{"formula": "Li4GaF7", "sg": "F-43m", "xc": "r2SCAN+rVV10", "depth of the self-trapped hole's level [eV]": 4.78, "hole self-trapping energy [eV]": 1.972}
{"formula": "ZrTa₂C₃", "sg": "Immm", "xc": "r2SCAN", "density [g/cm³]": 11.61, "energy above competing phases [meV/atom]": 10, "cohesive energy [eV/atom]": 8.20, "states at Fermi level [per eV per atom]": 0.27}
{"formula": "Ti₆GeN", "sg": "R3̄m", "xc": "r2SCAN", "elongation of the equilibrium shape": 1, "flatness of the equilibrium shape": 1.04, "share of the equilibrium shape on its main form of face [%]": 41, "mean surface energy of the equilibrium shape [J/m²]": 2.198, "formation energy of a 5 nm particle [eV per atom]": -0.456, "sphericity of the equilibrium shape": 0.97}
{"formula": "Sc2ZrN3", "sg": "I4/mmm", "xc": "r2SCAN", "net magnetic moment [μB per atom]": 0.00}